{"compound": "LaBi₃Ni₄O₁₂", "space_group": "P1, No. 1", "method": "r2SCAN+U", "elastic stiffness constant C45 [GPa]": 3.1, "elastic stiffness constant C46 [GPa]": -7.0, "elastic stiffness constant C56 [GPa]": -4.7}
{"compound": "Sr₂PI", "space_group": "R-3m, No. 166", "method": "r2SCAN+rVV10", "VB1–VB2 splitting [eV]": 0.00}
{"compound": "Cr₂CoB₂", "space_group": "Immm, No. 71", "method": "r2SCAN", "shortest B–B bond length [Å]": 1.74, "nearest-neighbour Co–B distance [Å]": 2.00, "nearest-neighbour Cr–B distance [Å]": 2.19}
{"compound": "BaAu₆Si₂", "space_group": "P4/mmm, No. 123", "method": "r2SCAN", "absorption cross section per particle volume (C_abs/V) for a small sphere immersed in water, 400 to 700 nm [μm²/μm³]": 19, "absorption cross section per particle volume (C_abs/V) for a small sphere immersed in water, 700 to 1350 nm [μm²/μm³]": 10}
{"compound": "Sr3Al4", "space_group": "Immm", "method": "r2SCAN", "DOS at EF [per eV per atom]": 0.56}
{"compound": "LaCu2Au4", "space_group": "I4/mmm", "method": "r2SCAN", "real part ε1 of the complex permittivity for 633 nm light": -8.4, "absorptive part ε2 of the complex permittivity for 633 nm light": 14}
{"compound": "Ba₂Pt₄GaGe₃", "space_group": "P-4m2, No. 115", "method": "r2SCAN", "absorption cross section per particle volume (C_abs/V) for a small sphere immersed in water, 400 to 700 nm [μm²/μm³]": 27, "absorption cross section per particle volume (C_abs/V) for a small sphere immersed in water, 700 to 1350 nm [μm²/μm³]": 5.8}
{"compound": "V2Mn3Si", "space_group": "Cmmm", "method": "r2SCAN + SOC", "orbital magnetic moment of vanadium with spins along the a axis [μB]": -0.020, "orbital magnetic moment of vanadium with spins along the b axis [μB]": -0.020}
{"compound": "BaAgAu", "space_group": "P-6m2, No. 187", "method": "r2SCAN", "incompressibility [GPa]": 44}
{"compound": "Ti₃Ir₂Zn", "space_group": "P4/mmm, No. 123", "method": "r2SCAN", "average interband ε₂ between 800 and 2500 nm": 35}
{"compound": "Y2Pd2In", "space_group": "Immm", "method": "r2SCAN", "Bader partial charge averaged over Y sites [e]": 1.65, "Bader partial charge averaged over Pd sites [e]": -1.37, "Bader partial charge averaged over In sites [e]": -0.57}
{"compound": "Na₃Ce₃GeS₈", "space_group": "R-3m, No. 166", "method": "r2SCAN+rVV10", "modulus of the germanium nuclear quadrupole coupling e²Qq/h [MHz]": 7.15, "highest nuclear quadrupole resonance frequency of germanium [MHz]": 1.19}